Crystal, Symmetry, Theory, Remark, Result, expt.
IrSrNaH6, No. 216, DFT-PBEsol, -, VRH shear modulus G 25.06 GPa; modulus of elasticity (Hill average) 62.55 GPa; elastic stiffness constant C11 75.42 GPa; elastic stiffness constant C12 24.29 GPa; elastic stiffness constant C44 24.73 GPa, -
magnesium orthogermanate (Mg2GeO4), No. 74, SevenNet-l3i5 (machine-learned potential), -, "VRH shear modulus G 84.86 GPa; modulus of elasticity (Hill average) 211.7 GPa; Hill-averaged Poisson ratio 0.247; aggregate compressional wave velocity VP 7.823 km s⁻¹; speed of sound (shear waves, polycrystal) 4.534 km s⁻¹; Debye temperature (elastic) 681.0 K", "Mg2GeO4 (olivine structure, Pnma): longitudinal speed of sound 7.31 km/s (polycrystal, bulk density 4.038 g/cm3), transverse speed of sound 4.4 km/s (polycrystal, bulk density 4.028 g/cm3); Mg2GeO4 (spinel, Fd-3m): shear modulus 110 GPa (single crystal, 298 K)"
AlGa3In2Sb6, No. 156, PET-MAD-S 1.6 (machine-learned potential), -, VRH shear modulus G 25.55 GPa; modulus of elasticity (Hill average) 64.74 GPa; elastic stiffness constant C11 83.42 GPa; elastic stiffness constant C12 30.80 GPa; elastic stiffness constant C13 22.47 GPa; elastic stiffness constant C33 98.69 GPa, -
ZnGa2SnN4, Pmm2, DFT-PBEsol, -, "VRH shear modulus G 79.70 GPa; modulus of elasticity (Hill average) 205.4 GPa; Hill-averaged Poisson ratio 0.288; aggregate compressional wave velocity VP 6.504 km s⁻¹; speed of sound (shear waves, polycrystal) 3.546 km s⁻¹; Debye temperature (elastic) 508.3 K", -
ZnHg4Se2Te3, No. 44, PET-OMAD-S (machine-learned potential), -, "VRH shear modulus G 14.42 GPa; modulus of elasticity (Hill average) 39.16 GPa; Hill-averaged Poisson ratio 0.358; aggregate compressional wave velocity VP 2.929 km s⁻¹; speed of sound (shear waves, polycrystal) 1.378 km s⁻¹; Debye temperature (elastic) 147.3 K", -
PdCoB2, No. 38, MACE-MPA-0 (machine-learned potential), -, "VRH shear modulus G 82.31 GPa; modulus of elasticity (Hill average) 220.2 GPa; Hill-averaged Poisson ratio 0.338; aggregate compressional wave velocity VP 6.296 km s⁻¹; speed of sound (shear waves, polycrystal) 3.118 km s⁻¹; Debye temperature (elastic) 497.8 K", -
Cd4As5P3, No. 3, DFT-PBEsol, -, "VRH shear modulus G 23.11 GPa; modulus of elasticity (Hill average) 59.72 GPa; maximum zone-centre vibrational frequency of the computational cell 368.2 cm⁻¹; E_mix (ref. CdAs2 and CdP2, both I4122) 17.61 meV/atom; Hill-averaged Poisson ratio 0.292; aggregate compressional wave velocity VP 3.819 km s⁻¹", -
Zr4VCr3Ge4, C2/m, SevenNet-0 (machine-learned potential), -, "VRH shear modulus G 43.96 GPa; modulus of elasticity (Hill average) 120.5 GPa; maximum zone-centre vibrational frequency of the computational cell 306.7 cm⁻¹; Hill-averaged Poisson ratio 0.370; aggregate compressional wave velocity VP 5.440 km s⁻¹; speed of sound (shear waves, polycrystal) 2.467 km s⁻¹", -
AlPtCuMg, No. 216, PET-OMat-S (machine-learned potential), -, VRH shear modulus G 40.00 GPa; modulus of elasticity (Hill average) 108.4 GPa; elastic stiffness constant C11 143.8 GPa; elastic stiffness constant C12 114.2 GPa; elastic stiffness constant C44 75.74 GPa; Hill-averaged Poisson ratio 0.354, -
AuBaSi3, No. 107, MACE-MPA-0 (machine-learned potential), -, VRH shear modulus G 36.32 GPa; modulus of elasticity (Hill average) 93.37 GPa; elastic stiffness constant C11 110.7 GPa; elastic stiffness constant C12 52.21 GPa; elastic stiffness constant C13 48.47 GPa; elastic stiffness constant C33 135.0 GPa, -
Sc3RbK2S6, No. 8, PET-MAD-S 1.6+D3(BJ) (machine-learned potential), -, "VRH shear modulus G 33.71 GPa; modulus of elasticity (Hill average) 83.28 GPa; Hill-averaged Poisson ratio 0.235; aggregate compressional wave velocity VP 5.763 km s⁻¹; speed of sound (shear waves, polycrystal) 3.390 km s⁻¹; Debye temperature (elastic) 392.4 K", -
Cu10InSn, C2/m, MACE-MPA-0 (machine-learned potential), -, "VRH shear modulus G 33.98 GPa; modulus of elasticity (Hill average) 92.70 GPa; maximum zone-centre vibrational frequency of the computational cell 216.6 cm⁻¹; E_mix (ref. Cu5Sn and Cu5In, both Cmmm) -0.734 meV/atom; Hill-averaged Poisson ratio 0.364; aggregate compressional wave velocity VP 4.238 km s⁻¹", -
InGa4As5, I-4m2, PET-OMat-S (machine-learned potential), -, VRH shear modulus G 33.04 GPa; modulus of elasticity (Hill average) 82.79 GPa; elastic stiffness constant C11 105.2 GPa; elastic stiffness constant C12 20.60 GPa; elastic stiffness constant C13 41.01 GPa; elastic stiffness constant C33 86.57 GPa, -
Na2KPO4, I-42m, MACE-MPA-0 (machine-learned potential), -, VRH shear modulus G 22.68 GPa; modulus of elasticity (Hill average) 58.15 GPa; elastic stiffness constant C11 103.5 GPa; elastic stiffness constant C12 17.60 GPa; elastic stiffness constant C13 35.65 GPa; elastic stiffness constant C33 42.97 GPa, -
Cd2Zn3S4Se, R3m, Stillinger-Weber (force field), -, VRH shear modulus G 36.48 GPa; modulus of elasticity (Hill average) 94.71 GPa; elastic stiffness constant C11 131.4 GPa; elastic stiffness constant C12 51.47 GPa; elastic stiffness constant C13 50.66 GPa; elastic stiffness constant C33 135.2 GPa, -
HfSnSi2O8, No. 12, PET-OMAD-S (machine-learned potential), -, "VRH shear modulus G 130.2 GPa; modulus of elasticity (Hill average) 331.5 GPa; Hill-averaged Poisson ratio 0.273; aggregate compressional wave velocity VP 7.921 km s⁻¹; speed of sound (shear waves, polycrystal) 4.425 km s⁻¹; Debye temperature (elastic) 680.4 K", -
MoWSi2, No. 99, PET-OMAD-S (machine-learned potential), -, VRH shear modulus G 135.1 GPa; modulus of elasticity (Hill average) 336.8 GPa; elastic stiffness constant C11 320.8 GPa; elastic stiffness constant C12 184.4 GPa; elastic stiffness constant C13 146.6 GPa; elastic stiffness constant C33 396.6 GPa, -
GaInBSb3, No. 44, PET-MAD-S 1.6 (machine-learned potential), -, "VRH shear modulus G 30.92 GPa; modulus of elasticity (Hill average) 78.74 GPa; Hill-averaged Poisson ratio 0.273; empirical Vickers hardness estimate 4.669 GPa; aggregate compressional wave velocity VP 4.128 km s⁻¹; speed of sound (shear waves, polycrystal) 2.305 km s⁻¹", -
Sn2AuRh, No. 164, MACE-MPA-0 (machine-learned potential), -, VRH shear modulus G 28.45 GPa; modulus of elasticity (Hill average) 77.99 GPa; elastic stiffness constant C11 124.2 GPa; elastic stiffness constant C12 90.28 GPa; elastic stiffness constant C13 71.08 GPa; elastic stiffness constant C33 199.4 GPa, -
GaCu2Sc, No. 123, PET-OMAD-S (machine-learned potential), -, VRH shear modulus G 25.71 GPa; modulus of elasticity (Hill average) 70.76 GPa; elastic stiffness constant C11 107.5 GPa; elastic stiffness constant C12 81.56 GPa; elastic stiffness constant C13 89.53 GPa; elastic stiffness constant C33 133.9 GPa, -
Zn2Ag2Sr, No. 139, SevenNet-l3i5 (machine-learned potential), doubtful: it relaxed to a cell whose proportions differ from the given one's by over 8%, VRH shear modulus G 12.72 GPa; modulus of elasticity (Hill average) 35.39 GPa; elastic stiffness constant C11 63.48 GPa; elastic stiffness constant C12 42.60 GPa; elastic stiffness constant C13 53.30 GPa; elastic stiffness constant C33 75.03 GPa, -
Be4KSb3, No. 123, DFT-PBEsol, -, VRH shear modulus G 9.99 GPa; modulus of elasticity (Hill average) 27.38 GPa; elastic stiffness constant C11 71.35 GPa; elastic stiffness constant C12 24.53 GPa; elastic stiffness constant C13 20.14 GPa; elastic stiffness constant C33 51.27 GPa, -
Al2In2PSb3, No. 160, DFT-PBEsol, -, VRH shear modulus G 25.98 GPa; modulus of elasticity (Hill average) 66.90 GPa; elastic stiffness constant C11 91.31 GPa; elastic stiffness constant C12 35.45 GPa; elastic stiffness constant C13 29.38 GPa; elastic stiffness constant C33 100.9 GPa, -
Al4InBAs6, No. 156, DFT-PBEsol, -, VRH shear modulus G 36.82 GPa; modulus of elasticity (Hill average) 94.50 GPa; elastic stiffness constant C11 120.8 GPa; elastic stiffness constant C12 49.95 GPa; elastic stiffness constant C13 39.99 GPa; elastic stiffness constant C33 154.2 GPa, -